[PBEsol, with HSE06's band energies] Al2AgAsTe2 (space group I-4m2), carriers: holes: acoustic-phonon contribution to the hole resistivity, to the nearest 5% = 5 %, m*_DOS,h (HSE06 bands) = 0.41 m_0